- MgTi2C (R-3m): r2SCAN meta-GGA average volume per atom 15.4 A^3/atom
- Co5Pd3 (P3m1): r2SCAN meta-GGA ΔH_f 0.04 eV per atom
- orthorhombic AgYBaSSe2 (#63), neutral yttrium on the silver site (Y(Ag)), 36-atom simulation cell: Hartree-Fock (remark: doubtful: the k-mesh, or the interpolation on it, may be too coarse) net spin magnetization integrated over the cell 2 μB, maximum atom-resolved spin moment 0.807 μB
- TiO (Pm), S substituting for O (site 1 of 9), 1 in 18: DFT-LDA (remark: doubtful: it includes the strain energy of another functional's geometry) ΔE_sub 5.03 eV
- Nb14ZnSn (P4/mmm): HSE12s density of states N(E) averaged over approximately E_F ± 0.4 eV 0.901 states/eV per atom
- monoclinic ordered GaP0.5Sb0.5 (010) (#8), slab thickness = 6.1 Å: PBEsol+D3(BJ) electron affinity χ 4.74 eV
- rhombohedral Ta2CSb2 (#166), two-dimensional (2D) nanosheet, 3 layers thick: r²SCAN+D3(BJ) mean nearest-neighbour distance 2.500 angstrom, thickness t measured between outermost atomic centres 28.36 angstrom, mean interlayer distance 10.72 angstrom
- orthorhombic Ni2TaTe2 (#62): DFT-LDA density of states N(E) averaged over approximately E_F ± 0.4 eV 0.516 states/eV per atom
- cubic Ti4MgO8 (001) (#216), slab thickness = 4.2 Å: HISS (remark: doubtful) theoretical E_g (direct) 0.557 eV
- T2-Ta5B2Si (#140), neutral tantalum vacancy defect (v(Ta)) (9-fold site), 32-atom simulation cell: HSE06 hybrid DFT density of states N(E) averaged over approximately E_F ± 0.4 eV 0.272 states/eV per atom
- Ti4TaV3Si8 (Pmm2), neutral V-on-Ti antisite (site 4 of 4), 32-atom cell: DFT (PBEsol) density of states N(E) averaged over approximately E_F ± 0.4 eV 0.643 states/eV per atom
- Ir2Al8Ge (C2/m), (010) surface, 14.2 Å film: r²SCAN+SOC work function φ 4.38 eV
- monoclinic ordered Bi2S0.5Te2.5 (#8): rev-vdW-DF2 average volume per atom 33.5 A^3/atom
- triclinic PbCs2O2 (#2): HISS+SOC theoretical band gap E_g 2.99 eV
- tetragonal FeMnBaAs2 (#119): HSE06 hybrid DFT density of states N(E) averaged over approximately E_F ± 0.2 eV 0.225 states/eV per atom, near-E_F spin polarization 93.39 %, maximum atom-resolved spin moment 4.156 μB
- tetragonal SnRh2Y (#123), zinc substituting for tin (Zn(Sn)), 1 in every 8 substituted: DFT (PBEsol) ΔE_sub 0.13 eV